Relaxed structures from a DFT study of the etch step (*Si)SiCl3 + Cl(g) → *Si• + SiCl4(g) (Cl• breaking the last Si-Si back bond; once the site has reacted with 2 HCl) on Si(100)-(2×1), with one H on each dimer atom

They can include metastable forms and reference structures, such as a clean host or a free molecule. Learned potentials proposed many of the starting structures, and made any amorphous part.

A slab (Cl4H25Si56, net moment 1 μB), relaxed in r2SCAN+rVV10 with the first 32 atoms held:
85
Lattice="10.8715 0 0 0 10.8715 0 0 0 27.5" pbc="T T F"
H 0.806 0.806 6.005
H 6.239 0.804 6
H 1.912 1.912 6.005
H 7.35 1.914 6
H 3.524 3.524 6.005
H 8.957 3.522 6
H 4.63 4.63 6.005
H 10.068 4.632 6
H 0.804 6.239 6
H 6.242 6.242 6.005
H 7.348 7.348 6.005
H 1.914 7.35 6
H 3.522 8.957 6
H 8.959 8.959 6.005
H 4.632 10.068 6
H 10.066 10.066 6.005
Si 0 0 6.928
Si 5.436 0 6.928
Si 2.718 2.718 6.928
Si 8.154 2.718 6.928
Si 0 5.436 6.928
Si 5.436 5.436 6.928
Si 2.718 8.154 6.928
Si 8.154 8.154 6.928
Si 4.077 1.359 8.287
Si 9.513 1.359 8.287
Si 1.359 4.077 8.287
Si 6.795 4.077 8.287
Si 4.077 6.795 8.287
Si 9.513 6.795 8.287
Si 1.359 9.513 8.287
Si 6.795 9.513 8.287
Si 8.131 0.023 9.642
Si 5.458 2.694 9.645
Si 10.865 2.739 9.647
Si 8.165 5.417 9.642
Si 2.691 5.461 9.645
Si 0.024 8.129 9.642
Si 5.418 8.164 9.645
Si 2.737 10.86 9.641
Si 1.385 1.381 10.948
Si 4.072 4.077 10.916
Si 6.78 6.776 10.947
Si 9.516 9.513 10.915
Si 6.798 1.36 11.083
Si 9.518 4.084 11.056
Si 1.356 6.795 11.087
Si 4.076 9.514 11.053
Si 0.006 0.007 12.227
Si 8.157 8.15 12.234
Si 2.746 2.758 12.293
Si 5.406 5.406 12.272
Si 8.182 2.727 12.458
Si 10.853 5.438 12.48
Si 2.718 8.18 12.459
Si 5.428 10.855 12.46
Si 9.587 1.278 13.713
Si 4.025 1.408 13.732
Si 1.352 3.973 13.715
Si 6.753 4.135 13.717
Si 4.143 6.766 13.707
Si 9.435 6.876 13.737
Si 6.865 9.433 13.71
Si 1.283 9.596 13.717
H 3.298 5.87 14.56
Si 2.216 0.5 14.949
Si 7.637 5.947 14.942
Si 5.94 7.656 14.943
Si 10.362 8.678 14.939
Si 8.648 10.367 14.929
Si 0.498 2.184 14.962
Si 5.354 2.815 15.057
H 4.484 3.708 15.874
H 6.18 1.998 15.995
H 2.587 0.107 16.342
H 7.979 5.569 16.345
H 5.581 8.051 16.337
H 10.739 8.337 16.34
H 8.274 10.746 16.323
H 0.09 2.52 16.355
Cl 10.706 5.428 17.365
Cl 2.779 6.926 17.414
Cl 2.532 3.721 18.203
Si 1.623 5.524 18.304
Cl 1.337 6.027 20.241
